Crystal  Case  Method  Remark  Result
bare TiN(100)  inhibitor layer of N,N-dimethylaniline (bound by PhNMe2 → C8H10N* + ½ H2), 1.78 nm² cell  r²SCAN+rVV10  this method missed its lab check on layers' densities and losses; its electronic state is in doubt  saturation uptake per unit area, until sites run out or further molecules gain over 0.5 eV less than the first 2.2 molecules per nm²
amorphous HfO2 with 6.7 OH per nm²  inhibitor layer of trimethoxy(propyl)silane (bound by Si(nPr)(OMe)3 + H* → SiC5H13O2* + CH4O), 1.19 nm² cell  r²SCAN+rVV10  this method missed its lab check on layers' densities and losses; one patch of a glass that a learned potential made  saturation uptake per unit area, until sites run out or further molecules gain over 0.6 eV less than the first 2.5 molecules per nm²
methylated a-SiO2 representing SiOCH, with surface densities of 2.8 nm⁻² for Si-CH3 and 1.4 nm⁻² for OH  inhibitor layer of chlorotrimethylsilane (bound by SiMe3Cl + H* → SiC3H9* + HCl), supercell area of 1.45 nm²  optB88-vdW//r²SCAN+rVV10  r2SCAN+rVV10 missed its lab check on layers' densities and losses; another form might fill its gaps; one patch of a glass that a learned potential made; the slab may have a lower form; this layer may not form  saturation uptake per unit area, until sites run out or further molecules gain over 0.5 eV less than the first 0.7 molecules per nm²
bare Mo(110)  inhibitor layer of 2,2,6,6-tetramethyl-3,5-heptanedione (enol) (bound by Hthd → C11H19O2* + ½ H2), 1.54 nm² cell  rev-vdW-DF2//r²SCAN+rVV10  r2SCAN+rVV10 missed its lab check on layers' densities and losses  saturation uptake per unit area, until sites run out or further molecules gain over 2.0 eV less than the first 1.3 molecules per nm²
amorphous Al2O3 with 7.2 OH per nm²  inhibitor layer of acetic acid (bound by AcOH + OH* → C2H3O2* + H2O), 1.11 nm² cell  ωB97M-V//r²SCAN+rVV10  r2SCAN+rVV10 missed its lab check on layers' densities and losses; one patch of a glass that a learned potential made; the full layer is unfavourable at 200 °C and 100 Pa; the slab has a lower form  saturation uptake per unit area, until sites run out or further molecules gain over 1.1 eV less than the first 6.3 molecules per nm²
clean Ru(0001) surface  inhibitor layer of pinacolborane (bound by HBpin → BC6H12O2* + ½ H2), supercell area of 1.57 nm²  RPBE//r²SCAN+rVV10  r2SCAN+rVV10 missed its lab check on layers' densities and losses  saturation uptake per unit area, until sites run out or further molecules gain over 1.6 eV less than the first 2.5 molecules per nm²
clean W(110) surface  inhibitor layer of C6H6 (bound by C6H6 → C6H5* + ½ H2), supercell area of 1.48 nm²  optB88-vdW//r²SCAN+rVV10  r2SCAN+rVV10 missed its lab check on layers' densities and losses  saturation uptake per unit area, until sites run out or further molecules gain over 2.0 eV less than the first 3.4 molecules per nm²